Simulation summary

Q: What does r²SCAN give for Y2In3N5 (space group P21)?
A: The density is 5.96 g/cm³, the energy above competing phases is 100 meV/atom and the cohesive energy is 4.68 eV/atom.

Task: estimate the r²SCAN result for monoclinic RuRb2Cs2O4 (space group C2/m).
Answer: density 4.88 g/cm³ and cohesive energy 3.64 eV/atom

Task: estimate the r2SCAN+U result for tetragonal FeCuF6 (space group P4_2/n).
Answer: density 3.91 g/cm³ and energy above competing phases 1 meV/atom

Q: What does r²SCAN give for tetragonal Hg3Cs2F6 (space group I4/mmm)?
A: The density is 6.32 g/cm³, the energy above competing phases is 214 meV/atom and the cohesive energy is 2.54 eV/atom.

Task: estimate the r2SCAN+D4 result for monoclinic AlAgP2Se6 (space group C2).
Answer: density 4.69 g/cm³ and energy above competing phases -40 meV/atom

Task: estimate the GGA-PBE result for rhombohedral ScCe2B4 (space group R-3m).
Answer: density 6.27 g/cm³, energy above competing phases 1 meV/atom, cohesive energy 5.99 eV/atom and states at Fermi level 1.10 per eV per atom

Task: estimate the r²SCAN result for orthorhombic PdMn2O4 (space group Imma).
Answer: density 5.89 g/cm³, energy above competing phases 261 meV/atom, cohesive energy 4.59 eV/atom and states at Fermi level 0.13 per eV per atom

Q: What does r²SCAN give for orthorhombic Ni3Hf2Si8 (space group Amm2)?
A: The density is 6.82 g/cm³, the energy above competing phases is 120 meV/atom, the cohesive energy is 5.33 eV/atom and the states at Fermi level is 0.39 per eV per atom.

Task: estimate the r2SCAN+U result for monoclinic MnKO2 (space group C2/m).
Answer: density 3.99 g/cm³

Q: What does r2SCAN+rVV10 give for orthorhombic MoV2O8 (space group Cmm2)?
A: The density is 3.82 g/cm³, the energy above competing phases is 39 meV/atom and the cohesive energy is 5.82 eV/atom.

Task: estimate the r²SCAN result for orthorhombic AuCa2N (space group Cmcm).
Answer: density 6.15 g/cm³, energy above competing phases -39 meV/atom, cohesive energy 4.01 eV/atom and states at Fermi level 0.08 per eV per atom

Task: estimate the r²SCAN result for monoclinic CmBO3 (space group P2_1/m).
Answer: density 8.41 g/cm³, energy above competing phases 25 meV/atom and cohesive energy 6.86 eV/atom

Task: estimate the r2SCAN+U result for tetragonal Co2Rb4F11 (space group I4mm).
Answer: density 3.75 g/cm³ and energy above competing phases 30 meV/atom

Task: estimate the GGA-PBE result for La3CrAs5 (space group P63/mcm).
Answer: density 6.76 g/cm³, energy above competing phases 51 meV/atom, cohesive energy 4.56 eV/atom and states at Fermi level 0.35 per eV per atom

Q: What does HSEsol give for tetragonal SnMgAg4Te4 (space group P4mm)?
A: The density is 6.82 g/cm³.

Task: estimate the r2SCAN+U result for FeOF (space group Cmcm).
Answer: density 4.09 g/cm³
Measurements on FeOF (rutile, P42/mnm) find a density of 4.53 g/cm³ (directly observed density).

Q: What does r²SCAN give for cubic BaSnO3 (space group Pm-3m)?
A: The density is 7.16 g/cm³, the energy above competing phases is -36 meV/atom and the cohesive energy is 5.23 eV/atom.
In the lab, it shows a density of 7.23 g/cm³ (cubic, calculated from lattice constant).

Q: What does r²SCAN give for hexagonal Ni3Ti (space group P6_3/mmc)?
A: The density is 8.17 g/cm³, the energy above competing phases is 6 meV/atom, the cohesive energy is 5.12 eV/atom and the states at Fermi level is 0.21 per eV per atom.

Q: What does r2SCAN+rVV10 give for Si6C8N3F15 (space group P3)?
A: The density is 2.51 g/cm³, the energy above competing phases is 10 meV/atom and the cohesive energy is 5.90 eV/atom.

Q: What does GGA-PBE give for tetragonal MnLiAs (space group P4/nmm)?
A: The density is 4.61 g/cm³, the energy above competing phases is -62 meV/atom and the cohesive energy is 3.33 eV/atom.
As measured, it has a density of 4.02 g/cm³ (LiMnP type, measured density).

Task: estimate the GGA-PBE result for tetragonal VLi2Sb (space group I4/mmm).
Answer: density 4.53 g/cm³, energy above competing phases 480 meV/atom, cohesive energy 2.84 eV/atom and states at Fermi level 0.34 per eV per atom

Task: estimate the r²SCAN result for LiLa2MoO6 (space group P21/c).
Answer: density 6.32 g/cm³, energy above competing phases 16 meV/atom and cohesive energy 6.22 eV/atom

Task: estimate the GGA-PBE result for hexagonal Li3Ge (space group P6_3/mmc).
Answer: density 2.27 g/cm³, energy above competing phases 85 meV/atom, cohesive energy 2.41 eV/atom and states at Fermi level 0.50 per eV per atom

Q: What does r²SCAN give for orthorhombic ScCN2Br (space group Pmma)?
A: The density is 3.01 g/cm³, the energy above competing phases is 69 meV/atom and the cohesive energy is 5.60 eV/atom.